Calculated properties

We ran PBEsol on La2Ti2O7 (space group C2/m, monoclinic) and found that its θ_D from elastic constants is 312.4 K.

When Al4P2AsSb (space group Pmm2, orthorhombic) is calculated with GFN1-xTB (tight binding), the θ_D from elastic constants is 342.1 K.